Simulation summary

Formula, Symmetry, Theory, Hill shear modulus [GPa], Young's modulus E in the Hill approximation [GPa], Highest Gamma-point phonon wavenumber of the calculated cell [cm⁻¹], Formation energy referenced to the Cm phases of MgZn5S2Se4 and MgCd5S2Se4 [meV per atom], Poisson's ratio from the Hill-averaged bulk and shear moduli, Longitudinal acoustic velocity (polycrystalline average) [km s⁻¹]
MgZnCd4S2Se4, No. 8, PET-OMAD-S (machine-learned potential), 16.90, 45.93, 331.0, 3.825, 0.359, 3.929